First-principles data

r²SCAN predicts that Ti₅Si₂N₃ (011̄2) [R3̄m, rhombohedral] has a vacuum work function of 3.45 eV.
r²SCAN predicts that Fe₂Co₃Si (112̄0) [P3̄m1, trigonal] has a vacuum work function of 4.87 eV.
r²SCAN gives Li₂SrAg₂ (103) [I4/mmm, tetragonal] a vacuum work function of 3.01 eV.
r²SCAN predicts that Y₆Pt₂C (102̄) [P2₁/c, monoclinic] has a vacuum work function of 3.14 eV.
GGA-PBEsol predicts that the (102) surface of Hg5Pb [Pmmn] has a vacuum work function of 4.27 eV.
r²SCAN gives TbAu₂Si₂ (102) [I4/mmm, tetragonal] a vacuum work function of 4.21 eV.
GGA-PBEsol gives Sc₂N (101̄7) [R3̄m, rhombohedral] a vacuum work function of 3.08 eV.
r²SCAN gives the (111) surface of YbSn3 [Pm-3m] a vacuum work function of 3.86 eV.
r²SCAN gives Mg₃Au₂ (110) [I4/mmm, tetragonal] a vacuum work function of 4.08 eV.
r²SCAN+rVV10 predicts that Rb₁₂Au₆O (123̄2) [R3̄, rhombohedral] has a vacuum work function of 2.19 eV.
r²SCAN predicts that ThRhCd₂ (131) [Cmcm, orthorhombic] has a vacuum work function of 3.52 eV.
r²SCAN gives CaRhAl₄Si₂ (001) [P4/mmm, tetragonal] a vacuum work function of 2.95 eV.
r²SCAN gives MnP-type RuAs (210) a vacuum work function of 4.94 eV.
r²SCAN+rVV10 predicts that NaIn₂Ga (210) [P4/mmm, tetragonal] has a vacuum work function of 3.44 eV.
r²SCAN+rVV10 predicts that LuPdGa₂ (112) [Cmcm, orthorhombic] has a vacuum work function of 4.20 eV.
r²SCAN gives orthorhombic SrNi₂P₂ (103) (ISPIN = 1) a vacuum work function of 3.79 eV.
r²SCAN+rVV10 predicts that the (10-1) surface of HgIn4Te3 [C2/m] has a vacuum work function of 4.43 eV.
r²SCAN gives V₂AlB₆ (303̄2) [P6/mmm, hexagonal] a vacuum work function of 4.51 eV.
r²SCAN+rVV10 predicts that the (10-10) surface of NbBe2 [P63/mmc] has a vacuum work function of 3.73 eV.
r²SCAN gives YPt₂B₂C (112) [I4/mmm, tetragonal] a vacuum work function of 4.34 eV.
r²SCAN gives Hf₂GaN (101̄1) [P6₃/mmc, hexagonal] a vacuum work function of 3.89 eV.
r²SCAN predicts that CrPd₂Cu (212) [P4/mmm, tetragonal] has a vacuum work function of 4.47 eV.
r²SCAN predicts that Sr₂Cu₁₅Zn₂ (011̄2) [R3̄m, rhombohedral] has a vacuum work function of 3.45 eV.
r²SCAN gives Ti₅N₄ (001) [I4/m, tetragonal] a vacuum work function of 2.92 eV.